Calculated properties

LaNaSe4Sr2 (P2/m, #10), -0.5% biaxial strain in the (001) plane by vdW-DF => E(ε) − E(0) 0.330 meV atom⁻¹, avg. in-plane stress (+ = tension) -0.348 GPa
Al2As3In5P4 (R3m, #160) by GGA-PBEsol => lowest ω_opt(Γ) (< 0 if imaginary) 28.69 cm⁻¹
S2Te (C2, #5) by M08-HX => calculated VBM–CBM gap 4.34 eV
Al2Mg3O6 (R3m, #160) by r²SCAN+D3(BJ)-ATM => average electron effective mass 0.37 m₀
Br3INa4 (Pm-3m, #221) by r²SCAN+SOC => ΔH_f -1.80 eV/atom
HfTe (P-6m2, #187), at 8 GPa by rev-vdW-DF2 => density of states within about 0.2 eV of the Fermi energy 0.113 states/eV per atom
Ga4BP5 (R3m) by DD-RSH-CAM => calculated VBM–CBM gap 1.44 eV
Ca2S3Y (P-3m1, #164), -1.5% uniaxial strain along [0001] by HSE06 hybrid DFT (remark: without LO-TO splitting) => highest Γ-point phonon frequency 312 cm⁻¹
Al4N2PSb (Pm, #6) by HSE06 hybrid DFT => V/N 15.6 Å^3/atom
PdAu2In (P4/mmm) by PBEsol+DMFT => largest lasting magnetic moment of any d shell in the paramagnetic regime 0.018 μB, max. d-shell μ_inst 0.645 μB, quasiparticle mass enhancement 1.010
MgPb4Se3S2 (Immm) by HSE06 hybrid DFT => calculated VBM–CBM gap 0.74 eV
HgSeTe3Zn3 (Pmm2, #25) by SevenNet-l3i5 (machine-learned potential) => ΔH_f -0.43 eV/atom